Calculated properties

Compound & Symmetry & System & Theory & Result \\
\hline
AgCO3 & R-3c, no. 167 & +2% equibiaxial strain in (0001) & SCAN & N(E) within ~0.2 eV of EF 0.479 states/eV per atom \\
CaLi2AsP & Fmm2, no. 42 & chemically ordered, I4mm & r²SCAN & unit cell dimension a 5.826 Å; b-axis length 5.830 Å; c-axis lattice parameter 10.62 Å; mass density 2.945 g/cm3; average nearest-neighbor distance 2.581 Å \\
Al2In3PSb4 & C2, no. 5 & +3% equibiaxial strain in (001) & r²SCAN & CBM effective mass 0.05 m0 \\
NbZrGe & I4/mmm, no. 139 & - & r²SCAN & ΔEf -0.8 eV/atom \\